{"formula": "substrate-free ultrathin film of anatase-type TiO2 (parent space group I41/amd, (101) orientation, 6 cation layers)", "case": "bare 2×1 supercell of 39 Å² with 1 Zn substituting for Ti and 1 O vacancy, dopants in cation layer 2 from the surface", "xc": "r²SCAN on r²SCAN+rVV10 geometries", "remark": "not checked against measurements", "solution energy (taking up wurtzite ZnO and giving off rutile TiO2) [eV per Zn]": 1.605, "dopant-induced shift in the vacuum-level step ΔE_vac (dopant side minus far side) [eV]": -0.32}